At the DFT-r2SCAN level, Ca2YCu4Ge4 in Immm shows a formation energy of -0.51 eV/atom.